DFT results

According to r2SCAN, AlZn2La [Amm2, no. 38] has a R at λ = 450 nm of 64 %, a R at λ = 550 nm of 64 %, a R at λ = 633 nm of 63 % and a R at λ = 650 nm of 62 %. At the r2SCAN level, NbKRb2OF5 [I4mm, no. 107] shows an electron effective mass m* of 8.70 m0. According to r²SCAN+rVV10, C7H12Cl2O [P-1] has an n-type DOS effective mass of 5.2 m0, an effective density of states at the conduction band edge at room temperature of 3e+20 cm⁻³, an energy of the next conduction band above the lowest one of 0.05 eV, an effective mass of holes of 41 m0, a valence band DOS mass of 20 m0 and a NV (300 K) of 2.3e+21 cm⁻³. According to r²SCAN + SOC, TiScAgS4 [Imma, no. 74] has a magnitude of the valence-band spin splitting of 0.00 meV, a valence-band spin-splitting strength αv of 0.00 eV Å, a conduction band spin-splitting energy of 0.00 meV and a CB spin-splitting coefficient α of 0.00 eV Å.